DFT results

Q: What does optB88-vdW//rev-vdW-DF2 give for the reaction RuOF4(g) + 2 N2H4(g) → Ru(s) + NHNH(g) + N2(g) + H2O(g) + 4 HF(g) (remark: this method missed its lab check, putting depositions too far uphill)?
A: The ΔEel for the reaction is -3.41 eV, the reaction free energy at 200 °C with each gas at 1 bar is -6.40 eV, the reaction free energy at 300 °C with each gas at 1 bar is -6.95 eV and the reaction free energy at 400 °C with each gas at 1 bar is -7.50 eV.

Task: estimate the r2SCAN+rVV10//rev-vdW-DF2 result for the reaction Rh(hfac)(CO)2(g) + 3 HCOOH(g) → Rh(s) + 10 CO(g) + 1/2 H2(g) + 6 HF(g) (hfac: hexafluoroacetylacetonate) (remark: this method missed its lab check, putting depositions too far uphill).
Answer: ΔEel for the reaction 8.53 eV, reaction free energy at 200 °C with each gas at 1 bar -1.48 eV, reaction free energy at 300 °C with each gas at 1 bar -3.36 eV and reaction free energy at 400 °C with each gas at 1 bar -5.23 eV

Q: What does RPBE//rev-vdW-DF2 give for the reaction MoO2Cl2(g) + CH3OH(g) → Mo(s) + HCHO(g) + O2(g) + 2 HCl(g) (remark: this method missed its lab check, putting depositions too far uphill)?
A: The ΔEel for the reaction is 6.55 eV, the reaction free energy at 200 °C with each gas at 1 bar is 5.03 eV, the reaction free energy at 300 °C with each gas at 1 bar is 4.78 eV and the reaction free energy at 400 °C with each gas at 1 bar is 4.52 eV.

Task: estimate the RPBE//rev-vdW-DF2 result for the reaction Ir(EtCp)(chd)(g) + 69/2 O3(g) → Ir(s) + 13 CO2(g) + 69/2 O2(g) + 17/2 H2O(g) (chd: 1,3-cyclohexadiene) (remark: this method missed its lab check, putting depositions too far uphill).
Answer: ΔEel for the reaction -122.14 eV, reaction free energy at 200 °C with each gas at 1 bar -135.85 eV, reaction free energy at 300 °C with each gas at 1 bar -138.84 eV and reaction free energy at 400 °C with each gas at 1 bar -141.74 eV